Ruddlesden–Popper Ba$_3$Zr$_2$O$_7$, V$_\text{Zr}$, in the growth environment that most promotes this defect | r²SCAN with HSE06 band edges (remark: further charges may be stable) | formation energy with Fermi level in mid gap 2.33 eV
tetragonal BaSrCu$_2$Se$_2$F$_2$ [P4mm], La$_\text{Sr}$, in the growth environment that most promotes this defect | r²SCAN with HSE06 band edges (remark: further charges may be stable) | formation energy with Fermi level in mid gap 0.98 eV
alpha-Al2O3 [R-3c], Cl on O's site next to N on O's site | PBE0 | binding energy (positive if they attract) (Cl_O(+1) + N_O(+1) → Cl_O–N_O(+2)) 0.14 eV | binding energy (positive if they attract) (Cl_O(+1) + N_O(0) → Cl_O–N_O(+1)) 0.30 eV | binding energy (positive if they attract) (Cl_O(+1) + N_O(-1) → Cl_O–N_O(0)) 0.60 eV
3R-TaSe2 [R3m], (0001) surface, ending in Se over Ta | r²SCAN+rVV10 | mean surface energy 0.19 J/m² | cleavage energy 23.4 meV/Å² | mean tensile surface stress averaged over directions 0.0 N/m
monoclinic ZrO$_2$ [P2$_1$/c], N$_\text{O}$-Ge$_\text{Zr}$ pair | HSE06 | binding energy (positive if they attract) (Ge_Zr(0) + N_O(+4) → Ge_Zr–N_O(+4)) 1.66 eV | binding energy (positive if they attract) (Ge_Zr(0) + N_O(+1) → Ge_Zr–N_O(+1)) 1.29 eV | binding energy (positive if they attract) (Ge_Zr(0) + N_O(-1) → Ge_Zr–N_O(-1)) 0.41 eV | binding energy (positive if they attract) (Ge_Zr(-2) + N_O(-1) → Ge_Zr–N_O(-3)) -0.59 eV
scheelite LuNbO$_4$, H$_\text{i}$, in the growth environment that most promotes this defect | r²SCAN with HSE06 band edges | formation energy with Fermi level at valence band top (charge +1) -1.76 eV | formation energy with Fermi level at valence band top (charge 0) 2.55 eV | formation energy with Fermi level at valence band top (charge -1) 6.36 eV
LaNi4Si [Cmmm], (110) surface, ending in Ni over NiSi and, on the other side, ending in LaNi over Ni | r2SCAN | mean surface energy 1.65 J/m² | mean tensile surface stress averaged over directions 2.2 N/m
Ni0.25Zn0.75TiO3 [R-3], random alloy | r²SCAN+U | mean sizes of spin moments in atomic spheres (Ni) 1.70 μB
tetragonal SrFeP (strontium iron phosphide) [P4/nmm] | r²SCAN+rVV10 | formation energy -0.73 eV per atom
orthorhombic SrS$_3$ (strontium sulfide) [Aea2], Cl$_\text{S}$, Wyckoff site 8b, x = 0.14, y = 0.17, z = 0.64, growth conditions minimizing the defect formation energy | r²SCAN+rVV10 with HSE06 band edges (remark: further charges may be stable) | formation energy with Fermi level at valence band top (charge 0) 0.77 eV | formation energy with Fermi level at valence band top (charge -1) 1.04 eV
tetragonal EuCo$_2$As$_2$ (europium cobalt arsenide) [I4/mmm], dilute Sr solute | r2SCAN (remark: it replaces Eu) | heat of solution at saturation 0.11 eV | change of volume 3.5 Å³ per solute atom
orthorhombic MgBeO$_2$ (magnesium beryllium oxide) [Pna2$_1$], (100) slab, MgO-terminated, with Be beneath | r2SCAN | filled surface states above valence top 0.23 eV | empty surface states below conduction bottom 0.88 eV | tensile surface stress averaged over directions -0.1 N/m
orthorhombic EuPdIn$_2$ intermetallic [Cmcm], (021) slab, Eu-terminated, with In beneath | r2SCAN | outer atoms move out from slab middle (Eu) -0.12 Å
hexagonal GaN, N$_\text{i}$ | HSE06 | transition level above valence band (+3/+2) 0.02 eV | transition level below conduction band (+3/+2) 3.18 eV | transition level above valence band (+2/+1) 0.33 eV | transition level below conduction band (+2/+1) 2.86 eV | transition level above valence band (+1/0) 1.99 eV | transition level below conduction band (+1/0) 1.20 eV
monoclinic Ag$_2$CdSiSe$_3$S [Cm], N$_\text{Se}$, Wyckoff site 4b, x = 0.12, y = 0.22, z = 0.72, growth conditions minimizing the defect formation energy | r²SCAN+rVV10 with HSE06 band edges | formation energy with Fermi level at valence band top (charge 0) 3.25 eV | formation energy with Fermi level at valence band top (charge -1) 3.39 eV
columbite-type NiNb$_2$O$_6$, (010) slab, terminated by 6 O, with Ni beneath | r²SCAN+U | moment within spheres of topmost atoms (Ni) 1.65 μB
In$_{6.25}$Ga$_{0.75}$Te$_{10}$ [R32], random alloy | HSE06 | computed band gap with spin-orbit coupling 1.68 eV | computed least direct gap 1.77 eV | computed gap bowing -0.18 eV
cubic Na$_{14}$LiBa$_{14}$N$_6$ (sodium lithium barium nitride) [Fm-3m], (110) slab, terminated by a half-occupied layer of Na, with 2 Ba, a half-occupied layer of Na, 2 Ba, a half-occupied layer of Na and 2 N beneath | r2SCAN | surface energy 0.26 J/m²
W0.95Pt0.05Se2 [P63/mmc], random alloy | r²SCAN+rVV10 | mixing energy 25.9 meV/atom | interaction parameter 1.634 eV per shared site | net spin moment 0.00 μB/atom | density 9.08 g/cm³ | volume above Vegard's law 0.8 %
Sn$_{0.967}$C$_{0.033}$ [Fd-3m], random alloy | r2SCAN | volume 33.7 Å³ per atom
cubic Ti$_7$TaN$_8$ (titanium tantalum nitride) [Fm-3m], V$_\text{N}^{0}$, 24e site (0.25, 0, 0), under N-rich conditions | r2SCAN | unrelaxed formation energy 2.99 eV | change of net moment 0.0 μB
Ba4PdTaO8 [Cmmm], (010) surface, ending in 2 O over 2 Ba | r2SCAN | moment within spheres of topmost atoms (Pd) 0.59 μB
rhombohedral Mo$_2$AlC (molybdenum aluminum carbide) [R3m], (0001) slab, Al-terminated, with Mo beneath | r2SCAN | work function 4.46 eV
Cu2O, N migration by the interstitial mechanism, cuprite, charge -1 | r2SCAN (remark: At the lowest form the closed shell isn't the lowest electronic state; In HSE06 the form with 2 unpaired electrons is 0.26 eV lower, and its own barrier is 1.32 eV; this method missed its lab check) | migration barrier (in all three dimensions) 1.20 eV